Calculated properties

ScRuCuIn (Pmmm)
functional: DFT-r2SCAN
average Bader volume of Sc: 10.3 Å3
average Bader volume of Ru: 21.1 Å3
average Bader volume of Cu: 16.0 Å3
average Bader volume of In: 17.7 Å3

BaZnSn$_2$F$_8$ (P-1)
functional: r2SCAN+rVV10
shortest Zn–F bond length: 1.93 Å
shortest Sn–F bond length: 2.18 Å
shortest Ba–F bond length: 2.67 Å

Hf2TaC3 (Pnma)
functional: DFT-r2SCAN
Hf 5d orbital occupancy per atom: 2.8
Ta 5d orbital occupancy per atom: 3.6
C 2p orbital occupancy per atom: 3.4
occupied C 2p band center relative to the Fermi level: -3.86 eV

BaPd$_2$Sb$_2$ (I4/mmm)
functional: DFT-HSE06
computed band gap: 0.0 eV

YRu$_2$RhC (P4/mmm)
functional: DFT-r2SCAN
PDOS(E$_F$) of yttrium 4d orbitals per eV per atom of Y: 0.068
PDOS(E$_F$) of ruthenium 4d orbitals per eV per atom of Ru: 0.76
PDOS(E$_F$) of rhodium 4d orbitals per eV per atom of Rh: 0.42
PDOS(E$_F$) of carbon 2p orbitals per eV per atom of C: 0.035

Zr$_3$PdPt$_2$In$_2$Al (Amm2)
functional: DFT-r2SCAN
mean interband ε″ (800–2500 nm): 25

CeCuTeS (P21/c)
functional: DFT-r2SCAN
computed E$_g$ (direct): 0.44 eV
computed energy gap including spin-orbit interaction: 0.38 eV

Mg$_2$Pt$_5$ZnSi$_2$ (P4/mbm)
functional: DFT-r2SCAN
imaginary part of the interband dielectric function at 0.5 eV: 67
imaginary part of the interband dielectric function at 0.75 eV: 39
imaginary part of the interband dielectric function at 1 eV: 36
imaginary part of the interband dielectric function at 1.25 eV: 25
imaginary part of the interband dielectric function at 1.5 eV: 18
imaginary part of the interband dielectric function at 2 eV: 16

Ba3CeCrS6 (R-3c)
functional: r2SCAN+rVV10
DOS-weighted average of E − E$_{VBM}$ over occupied Cr 3d states: -3.39 eV
S 3p orbital occupancy per atom: 5.1
DOS-weighted average of E − E$_{VBM}$ over occupied S 3p states: -3.39 eV

Ag$_3$TeS$_3$ (P2$_1$/m)
functional: DFT-r2SCAN
imaginary part of the interband dielectric function at 0.5 eV: 5.1
imaginary part of the interband dielectric function at 0.75 eV: 5.7
imaginary part of the interband dielectric function at 1 eV: 7.1
imaginary part of the interband dielectric function at 1.25 eV: 6.4
imaginary part of the interband dielectric function at 1.5 eV: 6.8
imaginary part of the interband dielectric function at 2 eV: 8.2

Sc$_2$Pd$_3$In$_5$ (Cmc2$_1$)
functional: DFT-r2SCAN
Sc 3d orbital occupancy per atom: 1.7
occupied Sc 3d band center relative to the Fermi level: -1.74 eV
Pd 4d orbital occupancy per atom: 9.3
occupied Pd 4d band center relative to the Fermi level: -3.44 eV
In 5s orbital occupancy per atom: 1.1
occupied In 5s band center relative to the Fermi level: -5.91 eV

Ti$_2$Pt$_9$Al (P4/mmm)
functional: DFT-r2SCAN
G-modulus: 109 GPa
elastic modulus: 286 GPa
Poisson ratio (ν): 0.31
volumetric mass density: 17.4 g/cm^3
modulus of hydrostatic compression: 254 GPa
elastic anisotropy index Aᵁ: 0.29

Zr2TaCu6 (P6/mmm)
functional: DFT-r2SCAN
density of states at the Fermi level with spin-orbit coupling: 0.43 per eV per atom
atomization energy per atom with SOC: 4.76 eV atom⁻¹

Sc$_4$Hf$_2$C$_3$S$_3$ (C2/c)
functional: DFT-r2SCAN
formation enthalpy: -1.6 eV atom⁻¹

CsRb2InSb2 (Ibam)
functional: r2SCAN+rVV10
formation enthalpy: -0.6 eV atom⁻¹

Sr$_3$OsN$_3$ (P6$_3$/m)
functional: DFT-r2SCAN
effective mass of electrons: 2.80 m_e

Ba$_2$MgIn$_3$Sn$_4$ (P-4m2)
functional: DFT-r2SCAN
formation enthalpy: -0.5 eV atom⁻¹

Cs3H5Mn (I4/mcm, tetragonal)
functional: DFT-r2SCAN
formation enthalpy: -0.3 eV atom⁻¹

CuZnCoF$_6$ (C2/c)
functional: r2SCAN+U
elastic constant C$_{44}$: 42.6 GPa
elastic constant C$_{55}$: 38.2 GPa
elastic constant C$_{66}$: 36.2 GPa
elastic constant C$_{15}$: 1.9 GPa
elastic constant C$_{25}$: 8.3 GPa
elastic constant C$_{35}$: 7.8 GPa

ordered YGe$_{0.5}$Si$_{0.5}$ (Pmc2$_1$)
functional: DFT-r2SCAN
shortest Ge–Si bond length: 2.56 Å
shortest Y–Si bond length: 2.96 Å

La$_2$PdAu$_3$Ge$_4$ (P-4m2)
functional: DFT-r2SCAN
D(E$_F$): 0.44 per eV per atom

KCaPu$_2$Br$_8$ (P2/m)
functional: r2SCAN+rVV10
on-site magnetic moment m_Pu: 5.19 Bohr magnetons

Y$_2$Ir$_4$ZnSn$_3$ (P-4m2)
functional: DFT-r2SCAN
imaginary part of the interband dielectric function at 3 eV: 13
imaginary part of the interband dielectric function at 5 eV: 8.3

Sc4RuRh3 (Pmmm)
functional: DFT-r2SCAN
bare plasma frequency ω$_{pl}$: 4.75 eV
rms electron group velocity at E$_F$: 6.72 ×10⁵ m/s
ρ·λ: 16.1 ×10⁻¹⁶ Ω m²
lowest Drude plasma frequency: 4.63 eV
largest principal plasma frequency: 4.87 eV
ρλ along the most favorable axis: 15.5 ×10⁻¹⁶ Ω m²

SrCaAs$_2$O$_7$ (P-1)
functional: DFT-HSE06
computed E$_g$ (direct): 5.75 eV
computed energy gap including spin-orbit interaction: 5.70 eV

Ba$_2$Al$_7$Ge (P-4m2)
functional: DFT-r2SCAN
mean interband ε″ (800–2500 nm): 26

Rb$_2$VO(P$_2$O$_7$) (P2$_1$2$_1$2$_1$)
functional: r2SCAN+U
b-axis electron effective mass: 42 m_e

Ba$_2$Pd$_6$GeAs (R-3m)
functional: DFT-r2SCAN
cell volume per atom: 22 Å³/atom

Na$_5$PuO$_4$ (C2/m)
functional: DFT-HSE06
computed band gap: 0.3 eV

KTcBr3 (C2/m)
functional: r2SCAN+rVV10
computed band gap: 1.1 eV

V2O3(SeO4)2 (C2/c)
functional: DFT-r2SCAN
V 3d orbital occupancy per atom: 2.9
DOS-weighted average of E − E$_{VBM}$ over occupied V 3d states: -3.08 eV
Se 4p orbital occupancy per atom: 1.4
DOS-weighted average of E − E$_{VBM}$ over occupied Se 4p states: -5.49 eV
O 2p orbital occupancy per atom: 4.7
DOS-weighted average of E − E$_{VBM}$ over occupied O 2p states: -2.27 eV

MnHCl4 (C2/c)
functional: r2SCAN+U+rVV10
density of states effective mass of holes: 8.1 m_e
N$_v$ at 300 K: 5.8e+20 cm^-3
separation of the two highest valence bands in the VBM spin channel: 0.05 eV